We ran PBE0-D3(BJ)/SMD//B3LYP-D4 with no outer waters on the aqueous conversion of [TiO(C6H5NO2)(H2O)4]²⁺ (distorted octahedral, singlet, ligand bound by 1 carboxyl O, protonated at ring N) to [Ti(C6H5NO2)(OH)2(H2O)3]²⁺ (octahedral, singlet, ligand bound by 1 carboxyl O, protonated at ring N) (balanced by liquid water; ligand, in any protonation state: picolinate) (remark: not checked against measurements) and found that its standard Gibbs energy change at 25 °C is -1.6 kJ mol⁻¹. We ran LC-ωPBE-D3(BJ)/SMD//B3LYP-D4 with no outer waters on the aqueous conversion of [Hf(H3SiO4)(OH)2(H2O)3]⁺ (distorted octahedral, singlet, ligand bound by 1 O, protonated at O ×3) to [Hf(H3SiO4)(OH)2(H2O)4]⁺ (pentagonal bipyramidal, singlet, ligand bound by 1 O, protonated at O ×3) (balanced by liquid water; ligand, in any protonation state: silicate) (remark: not checked against measurements) and found that its standard Gibbs energy change at 25 °C is 25.3 kJ mol⁻¹. We ran r²SCAN-D4/SMD//B3LYP-D4 with no outer waters on the aqueous conversion of [Hf(C2H3O2)2(H2O)4]²⁺ (dodecahedral, singlet, ligand bound by 4 carboxyl O) to [Hf(C2H3O2)2(H2O)6]²⁺ (dodecahedral, singlet, ligand bound by 2 carboxyl O) (balanced by liquid water; ligand, in any protonation state: acetate) (remark: not checked against measurements) and found that its standard Gibbs energy change at 25 °C is 24.1 kJ mol⁻¹. When the aqueous conversion of [Cu(C3H4N2)3(H2O)2]²⁺ (square pyramidal, doublet, ligand bound by 3 ring N, protonated at ring N ×3) to [Cu(C3H4N2)3(H2O)]²⁺ (square planar, doublet, ligand bound by 3 ring N, protonated at ring N ×3) (balanced by liquid water; ligand, in any protonation state: imidazole) is calculated with PBE0-D3(BJ)/SMD//B3LYP-D4 with no outer waters (remark: not checked against measurements), the standard Gibbs energy change at 25 °C is 8.7 kJ mol⁻¹.